Simulation summary

self-trapped holes (a peroxide at charge +2) in amorphous InGaZnO4 of low density (4.75 g/cm³), on atoms within a few Å of an O site at the top of the valence band, originally bonded to Zn at 1.92 Å, Zn at 1.94 Å, In at 2.12 Å, Fermi level at the conduction band minimum, against the perfect film / HISS (remark: a learned potential made the glass; not checked against measurements, and a related check on crystals missed; a single hole may be bound too weakly; one site in one model) / formation energy at charge +1 2.45 eV
α-cristobalite SiO2(101) with 4.9 Q³ silanols/nm², surface O atom (bonded to Si, and to Si of the adsorbate; 0.1 Å above the adsorbate-free surface's top heavy atom) beside the adsorbed product of the step O-SiH(NMe2)2* → O-SiH2(NMe2)* + MeN=CH2 (earlier: SiH(NMe2)3 binds at O-H and loses NMe2 as HNMe2), adsorbed at a surface density of 0.61 × 10¹⁴ per cm² / PBEsol ΔSCF on r²SCAN+rVV10 geometries (remark: its lab check passed, but had no case like this; the product may have lower forms) / O 1s XPS peak position on a binding-energy scale zeroed at the adsorbate-free surface's vacuum level and calibrated with one measured line 538.04 eV / binding energy offset of the oxygen 1s photoemission peak from the substrate's own peak 0.10 eV
reaction Ru(dmbd)(CO)3* → Ru(dmbd)(CO)2* + CO* on Ru(10-15), dmbd: 2,3-dimethylbutadiene / RPBE//rev-vdW-DF2 (remark: it probably has a faster way to split) / activation energy from the adsorbed reactant 0.61 eV / Ea,app (from the gas-phase reactant) -0.77 eV
O vacancy in the near-interface region of crystalline monoclinic HfO2(001) on amorphous SiO2, 1.5 Å into the monoclinic HfO2 from interface 1, total charge 0, reaction: the O vacancy + H2 → 2 H on its cations / r²SCAN (remark: one path at one site in one model; the H2 is bound to the site; the start was held apart, and is no minimum; not checked against measurements) / EIS relative to neutral site + H2(g) -0.17 eV
ferroelectric orthorhombic hafnium dioxide, interstitial K atom / DD-RSH-CAM (remark: the guest may have taken a host atom's site; this charge state isn't settled) / distance between K and its nearest neighbor O in the -3 charge state 2.30 Å
α-aluminium oxide, O interstitial paired with an O interstitial, charge -1, spin 1/2, about C1 symmetry, nucleus: O with 4 Al at 1.83 to 1.99 Å, 2.29 Å from the atom with the most spin / PBEsol on HSE06 geometries (remark: this charge is never the stable one) / isotropic hyperfine parameter a for ¹⁷O -10.4 MHz / b(¹⁷O) in A∥ = a + 2b -3.65 MHz / ¹⁷O CQ 2.29 MHz / net spin within the atom's Voronoi cell 0.020 electrons